Au2ZnSiS2Te2 (C2, no. 5) | PBEsol+D3(BJ) | volume: 24.6 Å^3/atom
Ti3Fe2Zn (P4/mmm, no. 123), at 5 GPa | HSE06 hybrid DFT | volume: 13.1 Å^3/atom
Ge4As7N (R3, no. 146) | vdW-DF2 | volume: 24.1 Å^3/atom
CaMgC3 (Pmn2_1, no. 31) | TM | volume: 14.4 Å^3/atom
PbCd5Te6 (R3, no. 146) | PET-OMAD-S (machine-learned potential) | volume: 36.0 Å^3/atom
Zn5S4Se (R3m, no. 160) | r2SCAN meta-GGA | volume: 20.2 Å^3/atom
BiSb3S6 (Cm, no. 8), at 1.5 GPa | rVV10 | volume: 25.3 Å^3/atom
WZnAl2 (I-4m2, no. 119), at 10 GPa | r2SCAN meta-GGA | volume: 13.7 Å^3/atom
Na2Ni3 (C2/m) | HSE06 hybrid DFT (remark: doubtful) | volume: 17.9 Å^3/atom
CuYTe2 (R3m, no. 160) | rev-vdW-DF2 | volume: 32.8 Å^3/atom
HfZn2Si (P4/mmm, no. 123) | r2SCAN meta-GGA | volume: 15.4 Å^3/atom
MoSi2C3 (I-4m2, no. 119) | r2SCAN meta-GGA | volume: 11.3 Å^3/atom